With r2SCAN+rVV10, we obtain for a film of tetragonal BaTiO3(110) on monoclinic AlGa3N4(010) [wurtzite (11-20)] a W_sep of 1.56 J m-2, a shortest distance across the interface of 1.80 angstrom and an interface dipole Δ of -1.58 eV.
With r2SCAN+rVV10, we obtain for a film of tetragonal TiAl3(101) on orthorhombic Cu2HgSiS4(010) (remark: this method failed a lab check: work of separation) a W_sep of 1.65 J m-2.